Calculations on the Ru(0001)/β-Si₃N₄(0001) CSL heterointerface containing O (interfacial solute density of one atom per 1.58 nm², 25:3 surface cells in coincidence at 30°, Si₃N₄ side strained by 2.6% and 2.6%) with PBEsol (remark: the same calculation in r2SCAN missed its lab check; an idealized interface, with no sites tried inside the Si3N4; includes a transfer of charge that parted faces wouldn't have) yield a Rice-Wang change in work of separation per solute atom, solute on the Si₃N₄ fracture surface (negative if embrittling) of 0.76 eV.
With r2SCAN, we obtain for Mn substituting for Ti at the coherent interface of C54 TiSi2(001) with O-terminated α-quartz SiO2(0001) (one solute atom per 0.59 nm², matched at 1:1 surface cells, rotated by 0.1°, SiO2 strained by -2.9% and -3.4%, with a the shortest axis and c the longest) (remark: this method missed its lab check; an idealized interface, with no sites tried inside the SiO2; the fracture surfaces are metastable; the host has moments that may be an artifact; the conductor would break within itself first; the bare oxygen-rich face may have a lower form) a Rice-Wang change in work of separation per solute atom, solute on the TiSi₂ fracture surface (negative if embrittling) of -1.12 eV and a ΔW_sep (solute on the TiSi₂ fracture surface) of -0.30 J/m².
Calculations on interstitial F at the Si-terminated CoSi₂(111) ∥ N-terminated WC-prototype TaN(0001) coincidence interface (interfacial solute density of one atom per 0.86 nm², 7:12 surface cells in coincidence at 10.9°, TaN side strained by -2.2% and -2.2%) with RPBE (remark: the same calculation in r2SCAN missed its lab check; an idealized interface, with no sites tried inside the TaN; a lower structure may exist; the clean interface may be only metastable; the fracture surfaces are metastable; the conductor would break within itself first) yield a Rice-Wang change in work of separation per solute atom, solute on the CoSi₂ fracture surface (negative if embrittling) of -1.38 eV.
With PBEsol, we obtain for P at the coincidence interface of Rh(111) with Ta-terminated WC-type TaN(0001) (one solute atom per 1.00 nm², matched at 16:13 surface cells, rotated by 13.9°, TaN strained by 1.5% and 1.5%) (remark: the same calculation in r2SCAN missed its lab check; an idealized interface, with no sites tried inside the TaN; the conductor would break within itself first) a Rice-Wang change in work of separation per solute atom, solute on the TaN fracture surface (negative if embrittling) of -1.41 eV.
Calculations on In segregant at the Σ11 (113)[11̄0] STGB in fcc Cu (areal solute density 1/0.85 nm⁻²) with PBEsol (remark: only its sign in r2SCAN was checked against measurements) yield a Rice-Wang change in work of separation per solute atom, solute at its most stable site on either fracture surface (negative if embrittling) of -0.90 eV.
With r2SCAN, we obtain for W at the (11-24)[1-100] symmetric tilt grain boundary in hcp Ru (one solute atom per 0.65 nm²) (remark: only its sign was checked against measurements; the host has moments that may be an artifact) a Rice-Wang change in work of separation per solute atom, solute at its most stable site on either fracture surface (negative if embrittling) of -0.13 eV and a Δ(2γ_int), solute at its most stable site on either fracture surface of -0.03 J/m².
With r2SCAN, we obtain for Mo-site Cl at the symmetric tilt grain boundary with (103) boundary plane and [010] tilt axis in C11b MoSi₂ (areal solute density 1/0.99 nm⁻²) (remark: not checked against measurements) a Rice-Wang change in work of separation per solute atom, solute at its most stable site on either fracture surface (negative if embrittling) of -6.10 eV, a Δ(2γ_int), solute at its most stable site on either fracture surface of -0.99 J/m² and a surface binding energy of the solute with respect to a substitutional site in bulk MoSi₂, most stable site on either fracture surface, negative for binding of -7.06 eV.
Calculations on Ru at the coincidence interface of Cu(111) with bcc Ta(110) (0.78 nm² of interface per solute atom, supercell with 14:10 surface cells, rotation angle 10.2°, in-plane strains in Ta of 3.1% and -2.7%) with RPBE (remark: the same calculation in r2SCAN missed its lab check; an idealized interface, with no sites tried inside the Ta; the conductor would break within itself first) yield a Rice-Wang change in work of separation per solute atom, solute on the Ta fracture surface (negative if embrittling) of -0.14 eV.